Simulation summary

Task: estimate the r²SCAN ΔSCF result for a complex of the fluorine interstitial and a phosphorus substitutional on carbon in 4H-carborundum (4H polytype, charge 0, on the C site with 4 Si at 1.88 to 1.90 Å, atom: F with 3 Si at 1.88 to 2.01 Å, 1 P at 2.25 Å and 5 C at 2.28 to 2.34 Å, part of the defect) (remark: such values missed their lab check, which had only other elements).
Answer: F 1s BE shift referenced to the fluorine-on-carbon defect with charge +1 -2.58 eV, initial-state term of ΔEB(F 1s) (reference: F on the C site, defect charge +1) -2.52 eV and F 1s XPS shift due to final-state effects (referenced to fluorine substituting for carbon in the +1 charge state) -0.06 eV

Q: What does hybrid DFT (HSE06) give for a magnesium substitutional on tin in rutile tin(IV) oxide [P4₂/mnm] (charge 0, spin 1, about C2v symmetry, nucleus: Mg with 6 O at 2.01 to 2.22 Å, part of the defect, 2.22 Å from the atom with the most spin) (remark: the isotropic part lacks core polarization)?
A: The principal value of A(²⁵Mg) with the lowest magnitude is 1.30 MHz, the intermediate-magnitude principal value of the ²⁵Mg hyperfine tensor is 1.41 MHz and the largest-magnitude principal value of the ²⁵Mg hyperfine tensor is 1.72 MHz.

Task: estimate the rev-vdW-DF2 result for the band of the bend of OH bonded to Hf (mixed with the bend of OH bonded to two Hf; the higher in wavenumber of 2 such; one mode per cell) on amorphous HfO2 with 6.7 OH per nm² (1.2 nm² cell) (remark: not checked against measurements; one small patch, and a learned potential made the glass).
Answer: IR intensity per cell with the field normal to the surface 8.3 km/mol

Task: estimate the PBE0-D3(BJ) on r²SCAN+rVV10 geometries result for the reaction Al-O + H2O → Al-OH + H-O of one molecule with one Al-O bond in a-Al₃O₃N (at one 1.74 Å bond picked for a low transition state, with the attacked Al bonded to 3 O and 1 N, and the leaving O to 3 Al at angles of 117° and 126° to the bond) (remark: a learned potential made the glass).
Answer: calculated Γ-point band gap of the cell before the molecule is introduced 5.61 eV and calculated supercell band gap at Γ with the unreacted molecule nearby 5.74 eV

Q: What does RPBE-D3//r²SCAN+rVV10 give for atomic H on unsupported 1L MoS₂ (coverage 0.72 per nm²) (remark: not checked against measurements)?
A: The electronic adsorption energy ΔE_ads, exothermic negative is -0.69 eV and the E_ads (vs. ½ H₂) is 1.60 eV.

Task: estimate the r²SCAN on r²SCAN+rVV10 geometries result for the 6-cation-layer free-standing (101̄0) slab of hexagonal wurtzite ZnO (P63mc) (2×1 cell, with 2 NH3 taken up on each face per 34 Å² cell) (remark: not checked against measurements; sensitive to the arrangement of H).
Answer: absolute vacuum-level difference between the two surfaces 0.01 eV

Task: estimate the ωB97M-V//ωB97X-D3(BJ) result for the dissociative (e,2e) reaction of gas-phase BaF₂ leading to neutral BaF and the F⁺ ion (remark: not checked against measurements).
Answer: thermochemical threshold at 0 K 23.53 eV

Task: estimate the RPBE//r²SCAN+rVV10 result for the reaction H(g) → H(surface) on Al(111) slab, initially bare, with H surface coverage of 29.0 atoms per square nanometre (0.83 nm² cell) (remark: r2SCAN+rVV10 missed its lab check; a rebuilt layer, which a real surface needn't reach).
Answer: mean differential reaction energy over the range from zero to this coverage -2.09 eV

Q: What does PBEsol on HSE06 geometries give for a complex of a nitrogen substitutional on oxygen and an aluminum substitutional on silicon in alpha-quartz silicon(IV) oxide (charge +1, spin 1/2, about C1 symmetry)?
A: The total net spin on aluminum atoms is 0.00 electrons, the total net spin on nitrogen atoms is 0.61 electrons, the total net spin on oxygen atoms is 0.37 electrons and the total net spin on silicon atoms is 0.02 electrons.

Task: estimate the rev-vdW-DF2 result for CH₃CH(C)CH₃ on the Al/Co-terminated (110) surface of CoAl.
Answer: d_min(C–Co), adsorbate C to surface Co 1.83 angstrom, d_min(C–Al), adsorbate C to surface Al 2.40 angstrom and largest C-C bond length inside the adsorbate 1.54 angstrom

Q: What does PW6B95-D3(BJ)//ωB97X-D3(BJ) give for the gas-phase oxidative addition Rh(C2H4)Cp + NH3 → RhH(C2H4)(NH2)Cp (remark: the same calculation in ωB97M-V missed its lab check on activation energies)?
A: The ΔH‡(298 K) relative to separated reactants on the singlet surface is 34.7 kJ mol⁻¹.

Q: What does DFT (r2SCAN) give for an O atom (bonded to 2 In and 2 Zn at 1.96 to 2.32 Å) in amorphous InGaZnO₄ with a low mass density of 4.75 g cm⁻³ (defect-free, quenched sample 4) (remark: such values missed their lab check; a learned potential made the glass)?
A: The ¹⁷O quadrupole coupling constant (C_Q) is -2.91 MHz and the η (EFG) is 0.73.

Task: estimate the ωB97M-V//ωB97X-D3(BJ) result for the reactant adduct in the vapor-phase ligand-exchange step AlH(CH₃)₂ + SiH₂I₂ → AlH(CH₃)I + SiH₂ICH₃ (singlet) (remark: not checked against measurements).
Answer: ΔH(298 K) relative to separated reactants -27.4 kJ mol⁻¹

Task: estimate the hybrid DFT (HSE06) result for an added F atom (bonded to 1 Si at 1.60 Å; 0.4 Å into the amorphous SiO2 from the interface) at a Si dangling bond (backed by three C) with added F (charge 0; 0.2 Å into the 4H-SiC from the interface) in a stack of heterostructure of SiO₂ on 4H-SiC with (112̄0) substrate orientation (remark: one small model of the interface).
Answer: ground-state F partial charge from intrinsic atomic orbitals -0.52 e

Task: estimate the DFT (r2SCAN) result for hcp-Ru STGB (101̄1)[12̄10] with P solute (most stable site, one solute atom per 0.66 nm²).
Answer: distance between the phosphorus solute and its closest ruthenium neighbor 2.46 angstrom, Bader partial charge of the P impurity atom -0.37 e and Voronoi polyhedral volume of the P solute atom 12.8 Å3

Q: What does HSE06 ΔSCF give for the mean line of the regular O atoms inside the amorphous ZrO2 in a stack of ZrO₂/SiO₂ on a (001)-oriented silicon substrate (remark: one small model of the interface; includes this model's interface dipole)?
A: The O 1s binding energy shift with respect to the average peak position within the amorphous SiO₂ on the upper surface of the channel is -1.53 eV.

Q: What does rev-vdW-DF2 give for the elementary step CFO* + * → CO* + F* on W(110) (remark: this method missed its lab check)?
A: The barrier height from the adsorbed reactant to the transition state is 0.28 eV.

Task: estimate the r²SCAN+rVV10 result for wurtzite AlN with Y on 8.33% of the cation sites ((0001) film at -3% biaxial strain, one quasi-random Al44Y4N48 cell).
Answer: density 3.662 g/cc, effective polar phonon wavenumber perpendicular to c 673 cm⁻¹ and effective polar phonon frequency parallel to c 612 cm⁻¹

Q: What does B2GP-PLYP-D3(BJ)//ωB97X-D3(BJ) give for the gas-phase dissociation Hf(NMe2)2(OEt) → Hf(NMe2)(OEt) + NMe2 (remark: not checked against measurements)?
A: The bond cleavage energy at 0 K is 3.75 eV.

Task: estimate the ωB97M-V//ωB97X-D3(BJ) result for gaseous Ir(Me-amd)(C2H4)2 (name: (N,N'-dimethylacetamidinato)bis(ethylene)iridium).
Answer: positive-ion energy change on relaxing from the neutral's geometry -0.35 eV

Q: What does B2GP-PLYP-D3(BJ)//ωB97X-D3(BJ) give for dissociative ionization of gaseous In(NH₃) to In + NH₃⁺ + 2 e⁻ by electron impact (remark: not checked against measurements)?
A: The thermochemical threshold at 0 K is 10.32 eV.

Q: What does DFT (r2SCAN) give for a magnesium-vacancy complex in Mo (molybdenum) [Im3̄m] (in the lowest form on its migration path) (remark: a rival form or path lies close; the same calculation in PBEsol missed its lab check)?
A: The relaxation volume is -4.1 Å3.

Q: What does optB88-vdW//rev-vdW-DF2 give for HCl* → Cl* + H* on CO-precovered Rh(111) (7.9 CO/nm²) (1.01 nm² cell) (remark: not checked against measurements)?
A: The reaction energy E_rxn, non-interacting separate adsorbates is -0.77 eV.

Q: What does ωB97M-V//r²SCAN+rVV10 give for the reaction NH3(g) + CH3* → NH2* + CH4(g) (exchange with a surface group; the molecule's H atom bonds to the surface group's C atom, and the rest of the molecule stays on the surface) at a surface Ga atom on H/Al₀.₂₅Ga₀.₇₅N(0001), with the reaction site excluded from the H coverage (H on three top atoms in four, a neighbouring Ga bears H, 1.04 nm² cell) (remark: not checked against measurements; one random arrangement of the alloy)?
A: The binding energy before reaction (negative if bound) is -2.09 eV, the overall reaction energy, from separated reactants to separated products is -0.73 eV and the pre-desorption reaction energy, from separated reactants to adsorbed products is -0.68 eV.

Q: What does ωB97M-V//ωB97X-D3(BJ) give for the gas-phase ion-pair formation e⁻ + CHBr2 → CBr2⁺ + H⁻ + e⁻ (remark: not checked against measurements)?
A: The thermochemical threshold at 0 K is 11.77 eV.

Task: estimate the DFT-PBEsol result for a 6-atom Ag cluster on graphene (unreacted with the surface) (remark: the same calculation in r2SCAN+rVV10 missed its lab check).
Answer: energy of the heaped or upright form less the flat-lying form 0.14 eV

Task: estimate the r²SCAN+rVV10 result for a free-standing (011) film of 12 cation layers cut from monoclinic (P21/c) Hf0.5Zr0.5O2 (Hf and Zr in alternate planes, bare) (remark: not checked against measurements).
Answer: distance between cation planes 1 and 2, counting inward from the surface (average of top and bottom faces) 1.270 angstrom, distance between cation planes 2 and 3, counting inward from the surface (average of top and bottom faces) 2.272 angstrom, distance between cation planes 3 and 4, counting inward from the surface (average of top and bottom faces) 1.495 angstrom, distance between cation planes 4 and 5, counting inward from the surface (average of top and bottom faces) 2.162 angstrom, distance between cation planes 5 and 6, counting inward from the surface (average of top and bottom faces) 1.528 angstrom and distance between cation planes 6 and 7, counting inward from the surface (average of top and bottom faces) 2.149 angstrom

Task: estimate the LC-ωPBE-D3(BJ)/SMD//B3LYP-D4 result for the aqueous cleavage of the In-O bond of In(OH)2(H2O)-OSi(OH)3 (a cluster model of a silicate of In) by water (3 further explicit waters, in pure water, hydrolysis) (remark: this method missed its lab check; the metal has fewer neighbors than in many solids, so may react far more easily than its film; the metal may hold too few waters; ωB97M-V's barriers on metals are below measured ones; forms with a further bridge, which can be much lower, were left out).
Answer: Gibbs free energy of activation ΔG‡ at 25 °C for the greatest climb from the reactants or any previously reached minimum 30.7 kJ mol⁻¹ and log10 k (Eyring, per bond, k in s⁻¹, 25 °C, pure water) 7.4

Task: estimate the PBE0-D3(BJ)//ωB97X-D3(BJ) result for gaseous MoO2(OH) (name: hydroxodioxomolybdenum) (remark: not checked against measurements).
Answer: VIE 9.33 eV, adiabatic ionization energy 8.98 eV, EA (vertical) 1.56 eV, adiabatic electron affinity 1.76 eV and anion vertical detachment energy 1.89 eV

Task: estimate the RPBE on rescaled r²SCAN geometries result for the iodine interstitial in CuAl₂ (copper dialuminide) [I4/mcm] (under 1 bar of I2, if no compound forms) (remark: not checked against measurements; the small cell strains the interstitial, raising its energy).
Answer: log10 of the iodine solubility (atoms per host atom) at 100 °C -58.5, log10 of the iodine solubility (atoms per host atom) at 400 °C -34.3 and log10 of the iodine solubility (atoms per host atom) at 800 °C -23.0

Task: estimate the DFT (LDA) result for wurtzite Al0.75Sc0.25N with La on 8.33% of the cation sites ((0001) film at -1% biaxial strain, one quasi-random Al32Sc12La4N48 cell, uniform polarization reversal through the layered hexagonal structure) (remark: not checked against measurements).
Answer: end-point energy difference of the switching path (final minus initial) at fixed dopant arrangement 21.6 meV per formula unit and spontaneous polarization Ps (half the switched charge along c) 116.2 μC/cm2

Q: What does r²SCAN+rVV10 give for a same-plane pair of adjacent selenium vacancies in an isolated GaSe monolayer (remark: not checked against measurements)?
A: The E^f[X^0] with μ_Se fixed at bulk elemental Se is 5.66 eV, the defect formation energy in the neutral charge state, Ga-rich limit is 3.14 eV and the defect formation energy in the neutral charge state, Se-rich limit is 5.66 eV.